formula, symmetry, system, functional, mean distance to the closest neighbouring atom [Å], average nearest-neighbor distance at the 4-coordinate As site [Å]
AsNO, Cc, with the lattice vectors of PNO, DFT (r2SCAN), 1.728, 1.738